Computed values

Calculations on orthorhombic BaAg2GeSe4 (space group I222, orthorhombic) with r2SCAN+rVV10 yield a ΔHf of -0.84 eV/atom.
Calculations on orthorhombic CsYCdSe3 (space group Cmcm, orthorhombic) with r2SCAN+rVV10 yield an εs of 11.1.
With r²SCAN, we obtain for monoclinic KNa3MgCr3O12 (space group C2/c, monoclinic) (spin-restricted) a mass density of 2.92 g cm⁻³ and a cohesive energy Ec of 4.64 eV/atom.
With r²SCAN, we obtain for cubic CaH2 (space group Fm-3m, cubic) (temperature: 300) a phonon thermal conductivity κph in the direction where it is highest, from the Boltzmann equation with r2SCAN at 300 K of 22.16 W/(m K), a κL (avg., isotopically pure, 300 K, r2SCAN-BTE) of 23.42 W/(m K), a fractional four-phonon contribution to the inverse lifetime of heat-carrying phonons at 300 K from Boltzmann transport theory at the r2SCAN level of 4 %, a Λ at κ_cum/κL = 0.5 (r2SCAN phonon BTE, 300 K) of 36.1 nm, a lattice thermal conductivity κa at 300 K from r2SCAN BTE calculations of 22.16 W/(m K) and a BTE-calculated b-direction phonon thermal conductivity κph at 300 K in r2SCAN of 22.16 W/(m K).
Calculations on triclinic La13Sc11O36 (space group P-1, triclinic) with r2SCAN, of the electrons alone, at long wavelengths yield an index of refraction of 2.147 and a refractive index anisotropy (Δn) of 0.047.
Calculations on monoclinic Al2TeS4 (space group C2/m, monoclinic) with r2SCAN, of the electrons alone, at long wavelengths yield a refractive index anisotropy (Δn) of 0.837 and an index of refraction of 2.526.
With r2SCAN+rVV10, we obtain for RbNaSn2F6 (space group R-3) an atomic volume of 19.1 Å³/atom.
With PBEsol, we obtain for tetragonal Mo2CH (space group I41/amd, tetragonal) a mass density of 8.99 g cm⁻³ and a DOS at EF of 0.44 per eV per atom.
Calculations on hexagonal Ba3SnN (space group P63/mmc, hexagonal) with r²SCAN yield a largest atomic magnetic moment of 0.41 Bohr magnetons, a spontaneous magnetization of 0.06 T, an abs((N_↑ − N_↓)/(N_↑ + N_↓)) at EF of 55 % and a min(E_non-FM) − EFM of 8 meV per magnetic atom.
With HSE06, we obtain for orthorhombic SbSeBr (space group Pnma, orthorhombic) a theoretical minimum vertical gap between the valence and conduction bands of 2.10 eV.
Calculations on orthorhombic TiMoSn (space group Pnma, orthorhombic) with r²SCAN yield a mass density of 8.23 g cm⁻³, an energy above the lowest-energy combination of other phases of 141 meV/atom, a cohesive energy Ec of 4.61 eV/atom and a DOS at EF of 0.80 per eV per atom.
With r2SCAN, of the electrons alone, we obtain for β-GaS an index of refraction of 2.355 and a refractive index anisotropy (Δn) of 0.408. As measured, it has a refractive index of 2.715 (at 633 nm).
With BEEF-vdW, we obtain for hexagonal SrAuSi (space group P-6m2, hexagonal) a mass density of 6.87 g cm⁻³ and a DOS at EF of 0.56 per eV per atom.
With HSE06+D3, we obtain for orthorhombic LiCaBi (space group Pnma, orthorhombic) a theoretical band-gap energy of 0.83 eV.
With r²SCAN, we obtain for Sr2RhIr4B4 (space group Fmmm) a magnetic moment per atom of 0.00 μ_B/atom.
Calculations on tetragonal LiAl2 (space group I4/mmm, tetragonal) with r²SCAN yield a mass density of 2.04 g cm⁻³, an energy above the lowest-energy combination of other phases of 46 meV/atom, a cohesive energy Ec of 3.00 eV/atom and a DOS at EF of 0.29 per eV per atom.